1. Y2AlTe [Cmcm]: r2SCAN+rVV10 bulk modulus K 67 GPa
2. AgPd5Sb [P4/mmm, tetragonal]: r²SCAN bulk modulus K 146 GPa
3. Bi3Pd4 [I4/mmm, tetragonal]: r²SCAN bulk modulus K 109 GPa
4. Ir3Sc2Zr2 [R-3m, rhombohedral]: r²SCAN bulk modulus K 154 GPa